* Be2Cd2Se3Te (Pm): DFT-PBEsol (remark: doubtful) average ε∞ 7.595, directionally averaged long-wavelength refractive index 2.756
* rhombohedral BaAg2Al (R-3m, #166), cell parameters taken from BaCu2Al: MS2 density of states N(E) averaged over approximately EF ± 0.2 eV 0.489 states/eV per atom, ⟨vF⟩ 6.399 10⁵ m/s
* cubic SrGeF6 (Fm-3m, #225): HISS calculated bandgap energy 9.99 eV
* rhombohedral SrCa (R-3m, #166): DFT-r2SCAN density of states N(E) averaged over approximately EF ± 0.2 eV 1.269 states/eV per atom, ⟨vF⟩ 3.734 10⁵ m/s, direction-averaged Drude plasma frequency 3.922 eV, ħω_p,ab 3.959 eV, unscreened plasma frequency along c 3.848 eV, direction-averaged ρλ 13.84 10⁻¹⁶ Ω m²
* rhombohedral MgZn4Se2Te3 (R3m, #160), +2% [1-100] uniaxial strain, lateral dimensions fixed: DFT-HSE06 (remark: without LO-TO splitting) top zone-centre optical mode 294 1/cm
* ilmenite-type ZnGeO3 (R-3), +1.5% biaxial strain in the (11-20) plane: r2SCAN+D3(BJ) average ε∞ 4.037, directionally averaged long-wavelength refractive index 2.009
* trigonal LaYO3 (P3m1, #156): PET-OMat-S (machine-learned potential) V/N 15.2 Å^3/atom
* Ta4TiC2N3 (P3m1): DFT-HSE06 V/N 10.8 Å^3/atom
* ZnTiN2 (I-42d): DFT-PBEsol bulk modulus B 171 GPa
* TiZrSn2Bi2 (P4mm): DFT (LDA) density of states N(E) averaged over approximately EF ± 0.2 eV 0.539 states/eV per atom, G_VRH 61.45 GPa, Hill Young's modulus EH 150.8 GPa, elastic stiffness c11 159.8 GPa, elastic stiffness c12 71.66 GPa, elastic stiffness c13 47.51 GPa
* trigonal SrGe2Se3 (P-3m1, #164): PET-OMat-S (machine-learned potential) elastic stiffness c44 45.58 GPa, Poisson's ratio (Voigt–Reuss–Hill average) 0.242, speed of sound (longitudinal, polycrystalline) 4.265 km/s, transverse acoustic velocity vT in polycrystalline form 2.490 km/s, Debye temperature from elastic wave velocities 278.6 K
* rhombohedral Mg2HgZnTe4 (R3m, #160): PET-MAD-S 1.6 (machine-learned potential) (remark: without LO-TO splitting) top zone-centre optical mode 287 1/cm